First-principles data

According to DFT (PBEsol), perovskite BaZrO3 with 1 Ga for Zr and 1 F for O in 8 formula units (lowest arrangement found, stress-free, space group P1, pseudocubic axes a ≤ b ≤ c) (remark: not checked against measurements; functionals disagree on whether it's polar; its symmetry isn't settled; includes local shifts around the defects) has a mean Zr polar displacement along the a axis of 0.000 Å, an average Zr polar off-centering along b of 0.000 Å and a mean Zr polar displacement along the c axis of 0.027 Å.